Computed values

Formula  System  Theory  Remark  Number of broken back bonds in the cell
initially unpassivated cobalt (0001) surface with chlorine adsorbed to an areal density of 19.0 atoms/nm²  0.63 nm^2 surface supercell  r2SCAN+rVV10  a lower structure may exist; a rebuilt layer, which a real surface needn't reach  23
diamond(100)-(2×1), with one H on each dimer atom, after replacing 11.9 H per nm² by Cl  1.01 nm^2 surface supercell  r2SCAN+rVV10  -  0
surface-fluorinated rutile-type GeO2(110) with initial F densities of 5.6 nm⁻² (terminal) and 5.6 nm⁻² (bridging), after HF adsorption to 1.9 nm⁻²  1.07 nm^2 surface supercell  r2SCAN+rVV10  sensitive to the slab's thickness  0
GaN(0001) (initially 0.75 ML NH2 + 0.25 ML NH3 filling the Ga top sites) with 1.0 Cl atoms per nm² in place of NH2  1.05 nm^2 surface supercell  r2SCAN+rVV10  the polar slab has an unscreened field  0